First-principles data

r²SCAN+D3(BJ) predicts that a neutral Zn-on-W antisite (Zn(W)) in cubic WRu₂Zn in Fm-3m (32-atom cell, from the pure elements) has a defect formation enthalpy ΔHf of 0.8 eV.
GGA-PBEsol gives a Zn substitutional on Cd (Zn(Cd)) in wurtz-stannite Li₂CdGeO₄ (1 in 4) a reflectance at 589 nm of 11.11 %, a RI at 589 nm of 2.000, an optical extinction coefficient at a wavelength of 589 nm of 0.000, a RI at 193 nm of 1.924 and an optical extinction coefficient at a wavelength of 193 nm of 0.550.
PBEsol+DMFT predicts that cubic Zn₅NiSe₈ in F-43m has a max. long-lived d moment (PM state) of 0.216 Bohr magnetons, a largest instantaneous d-shell magnetic moment of 1.130 Bohr magnetons and a QP mass enhancement of 1.101.
GGA-PBEsol predicts that a Si substitutional on Ge (Si(Ge)) in orthorhombic MnFeGe in Pnma (25% Si) has a lattice parameter a of 6.343 Å, a cell length b of 3.161 Å, a cell parameter along the c axis of 7.453 Å, a ⟨d⟩ from the doped site to its 9 NNs of 2.399 Å and a volumetric strain based on volume per atom of -1.723 %.
GGA-PBEsol predicts that Zr substituting for Ta in TaNbV2O6 in R3 (1 in 4) (remark: doubtful: the cell isn't fully relaxed) has a density of states N(E) averaged over approximately EF ± 0.4 eV of 0.451 states/eV per atom, a degree of spin polarisation around EF of 13.90 %, a total spin magnetic moment of the cell of 12.94 Bohr magnetons and a maximum site-projected spin moment of 1.523 Bohr magnetons.
r2SCAN meta-GGA predicts that a (0 1 0)-oriented triclinic BaAgF₅ surface in P-1 (13.5 Å film) has an E_vac − E_VBM of 8.3 eV.
GGA-PBEsol predicts that the (110) surface of SiN2 in Pa-3 (6.3 Å film) has a surface formation energy of 4.6 J/m².
r2SCAN meta-GGA gives a (0 1 0)-oriented orthorhombic RhSn₄ surface in Ccce (11.5 Å film) a surface formation energy of 0.6 J/m².
GGA-PBEsol predicts that orthorhombic Cs₄F₃Br in Pmmm (remark: doubtful) has a harmonic average of the effective mass of holes over crystal directions of 0.982 m_e.
r²SCAN+SOC gives a (1 1 0)-oriented cubic Ta₂MnFe surface in Fm-3m (4.3 Å film) a density of states N(E) averaged over approximately EF ± 0.2 eV of 0.812 states/eV per atom, a maximum site-projected spin moment of 2.858 Bohr magnetons and a largest magnitude of the atomic orbital moment μL of 0.057 Bohr magnetons.
GGA-PBEsol gives a (0 0 1)-oriented monoclinic FePd₃Au surface in C2/c (9.0 Å film) a surface formation energy of 1.6 J/m².
HSE06 hybrid DFT gives an As substitutional on S (As(S)) in tetragonal AgCu₂GaS₄ in I-42m (1 in 16) a substitutional energy of 0.9 eV.